Simulation summary

AgCo4MnTe7Se (R3m); PBEsol; average DOS within approximately ±0.4 eV of the Fermi level: 0.436 states/eV per atom; spin polarization ratio near the Fermi energy: -4.45 %; largest atomic spin magnetic moment: 3.421 μ_B; mixing energy relative to AgCo4MnSe8 and AgCo4MnTe8 in the F-43m structure: 9.035 meV per atom
orthorhombic YCuO3 (Pnma, #62), (100) facet, slab thickness = 6.2 Å; HSE06; specific surface energy: 1.00 J/m2
tetragonal BaIr2As2 (I4/mmm, #139), (100) facet, slab thickness = 4.0 Å; r²SCAN+rVV10+SOC; workfunction: 4.46 eV
tetragonal SrMgAg (P4/nmm, #129), (100) facet, slab thickness = 6.8 Å; r2SCAN; specific surface energy: 0.66 J/m2
orthorhombic Au6Ag5Cu (Immm, #71), (001) facet, slab thickness = 12.1 Å; HSE12s (remark: doubtful); average DOS within approximately ±0.2 eV of the Fermi level: 0.261 states/eV per atom
Hf3Ti3Ge2Si (P31m), neutral Hf-on-Ti antisite, 27-atom cell; LDA; average DOS within approximately ±0.4 eV of the Fermi level: 0.672 states/eV per atom
orthorhombic VWAsP (Pmn2_1, #31), (010) facet, slab thickness = 17.1 Å; HSE06; average DOS within approximately ±0.2 eV of the Fermi level: 0.360 states/eV per atom
monoclinic CdZn4S2Te3 (Cm, #8), (010) facet, slab thickness = 8.3 Å; r2SCAN; IP: 5.79 eV
orthorhombic ZrTaNb4W2S16 (Amm2, #38); r²SCAN+D3(BJ); formation energy from the elements: -1.21 eV per atom
WMo (P4/nmm), (100) surface, 11.1 Å film; r2SCAN; workfunction: 4.65 eV
TiNbWRu (Pmmm), neutral Nb-on-Ru antisite, 32-atom cell; HSE06; average DOS within approximately ±0.4 eV of the Fermi level: 0.545 states/eV per atom
IrIn2 (Fm-3m), (110) surface, 4.5 Å film; optB88-vdW; calculated band gap: 0.00 eV
orthorhombic BiInS3 (Pnma, #62); PET-MAD-S 1.6 (machine-learned potential) (remark: without LO-TO splitting); highest phonon wavenumber at q = 0 (without LO–TO splitting): 319 cm-1
RbSe (P31m), Bi substituting for Se (site 2 of 2), 1 in 18; LDA (remark: doubtful: it includes the strain energy of another functional's geometry); ΔE_sub: 1.90 eV
trigonal Pt3Cu2 (P-3m1, #164), (10-10) facet, slab thickness = 9.4 Å; PBEsol; average DOS within approximately ±0.2 eV of the Fermi level: 0.980 states/eV per atom
tetragonal Pd4Ag3Ga (I4/mmm, #139), (100) facet, slab thickness = 10.4 Å; r2SCAN; workfunction: 4.66 eV
monoclinic Sc3PdAg3O8 (C2/m, #12), neutral missing Sc atom (site 2 of 2), cell size N_atoms = 30; HSE06; total spin moment per cell: 3 μ_B; largest atomic spin magnetic moment: 0.786 μ_B
tetragonal TaNb4Mn5 (P4/mmm, #123); PBEsol; bulk modulus B: 243 GPa
rhombohedral Sc4Ir3Ag (R-3m, #166); PET-OMat-S (machine-learned potential); cell volume per atom: 17.6 Å³ per atom
Ba2MgAu, (110) film, about 8 Å thick (on the ordered crystal's own axes), with Cu for the outermost Au; HSE06; workfunction: 2.35 eV
hexagonal Ca2Au3Bi (P6/mmm, #191), Sc-for-Ca substitution (next to 12 Au and 2 Ca), 1 in every 12 substituted; PBEsol; ΔE_sub: 0.13 eV
orthorhombic Ca2CdAsBi (Cmc2_1, #36), (010) facet, slab thickness = 8.1 Å; N12; electron affinity χ: 2.03 eV
orthorhombic HfZr2Ti2N5 (Immm, #71), neutral missing Zr atom, 50-atom cell, μ_i = μ_i(pure element); MACE-MPA-0 (machine-learned potential); formation energy: 2.71 eV
monoclinic Ga4TeSe2S (P2/m, #10); rev-vdW-DF2; cell volume per atom: 25.7 Å³ per atom